Cd4Se3S (space group No. 221) was studied in revPBE (remark: doubtful: it includes the strain energy of another functional's geometry), where its formation energy equals -0.4 eV per atom. Al2GaP2As (space group Imm2) was studied in DFT-PBEsol, where its lattice constant a equals 3.913 Å, its lattice constant b equals 11.73 Å and its lattice constant c equals 5.527 Å. A neutral Li interstitial defect in IrWO5 (iridium tungsten oxide) (space group No. 38) (28-atom cell, from the pure elements) was studied in DFT-PBEsol, where its formation energy equals -2.1 eV. In4As2PSb (space group P-42m) was studied in GFN1-xTB (tight binding), where its volume equals 29 Å³ per atom.